{"compound": "protolytic ligand substitution of NbF5(g) with CH3C(O)OH(g) that produces Nb(CH3C(O)O)F4(g) and releases HF(g)", "method": "ωB97M-V//ωB97X-D3(BJ)", "remark": "this method missed its lab check on transition metals' reaction enthalpies", "enthalpy change from reactants to products at 298 K [kJ/mol]": -6.4, "reaction Gibbs free energy (T = 100 °C, p = 1 bar) [kJ/mol]": 3.3, "reaction Gibbs free energy (T = 200 °C, p = 1 bar) [kJ/mol]": 6.0, "reaction Gibbs free energy (T = 300 °C, p = 1 bar) [kJ/mol]": 8.6, "reaction Gibbs free energy (T = 400 °C, p = 1 bar) [kJ/mol]": 11.0}